At the HSE06 level, orthorhombic Ge1 Mo1 Si2 Ti4 [Cmmm] shows a theoretical band gap of 0.00 eV.
At the SevenNet-l3i5 (machine-learned potential) level, trigonal C2 In2 V1 Zr3 [P3m1] shows a volume of 17.3 Å³/atom.
According to r2SCAN, triclinic H1 In1 O3 Te1 [P-1] has a volume of 14.6 Å³/atom.
At the PBEsol level, monoclinic Bi1 P1 Sr2 Zn1 [P21/m] shows an elastic Debye temperature of 203.1 K.